{"compound": "bulk layered hexagonal (P63/mmc) GaN", "method": "LDA on r2SCAN+rVV10 geometries", "remark": "not checked against measurements", "energy relative to the bulk wurtzite (P63mc) phase [meV per cation]": 486.9}